Computed values

At the optB88-vdW//rev-vdW-DF2 level, the reaction MoH2Cp2* → MoHCp2* + H* on Mo(110) precovered with 1.7 (Cp) per nm² (cell cross-section 1.75 nm^2) (remark: the same calculation in rev-vdW-DF2 missed its lab check on clean surfaces' barriers; the clean surface's value is doubtful) shows a ΔE_a,app (covered − clean), with gas-phase reference states of 0.36 eV.

According to r²SCAN+rVV10//rev-vdW-DF2, the reaction Ru(PhEt)(chd)* → Ru(chd)* + PhEt* on Ru(0001) precovered with 7.5 NH per nm² (1.59 nm² cell, PhEt: ethylbenzene, chd: 1,3-cyclohexadiene) (remark: the same calculation in rev-vdW-DF2 missed its lab check on clean surfaces' barriers; the clean surface's value is doubtful; DFT didn't follow the whole path; it binds differently on the clean surface) has a ΔE_a,app (covered − clean), with gas-phase reference states of 1.14 eV.

According to optB88-vdW//rev-vdW-DF2, the surface reaction *HCl → *Cl + *H on the Ir(111) surface already carrying 6.8 chlorine atoms per nm² (cell cross-section 1.03 nm^2) (remark: the same calculation in rev-vdW-DF2 missed its lab check on clean surfaces' barriers; it binds differently on the clean surface) has a ΔE_a,app (covered − clean), with gas-phase reference states of -0.01 eV.

According to r²SCAN+rVV10//rev-vdW-DF2, the reaction SiH3N(CH3)2* → SiH2N(CH3)2* + H* on Ni-terminated δ-Ni2Si(100) (axes b < a < c) precovered with 1.3 iPr-amd per nm² (1.57 nm² cell, iPr-amd: N,N'-diisopropylacetamidinate) (remark: the same calculation in rev-vdW-DF2 missed its lab check on clean surfaces' barriers; the layer rearranges into a higher form than its reference, and a lower one may exist; the clean surface's cell may differ in width) has a ΔE_a,app (covered − clean), with gas-phase reference states of 0.61 eV.

At the rev-vdW-DF2 level, the reaction Rh(acac)3* + H* → Rh(acac)2* + Hacac* on Rh(111) precovered with 7.6 H per nm² (1.57 nm² cell, Hacac: acetylacetone (enol), acac: acetylacetonate) (remark: this method missed its lab check on clean surfaces' barriers; the barrier may be too high, as the path starts above the reactants' lowest state; DFT didn't follow the whole path; the clean surface's cell may differ in width; the clean surface's value is doubtful) shows a ΔE_a,app (covered − clean), with gas-phase reference states of 0.60 eV.

According to optB88-vdW//rev-vdW-DF2, the reaction Cu(dmap)2* → Cu(dmap)* + dmap* on Al-terminated θ-CuAl2(001) precovered with 5.5 CH3 per nm² (1.83 nm² cell, dmap: 1-dimethylamino-2-propoxide) (remark: the same calculation in rev-vdW-DF2 missed its lab check on clean surfaces' barriers; the surface itself rearranges; the layer rearranges into a higher form than its reference, and a lower one may exist; it binds differently on the clean surface) has a ΔE_a,app (covered − clean), with gas-phase reference states of 0.96 eV.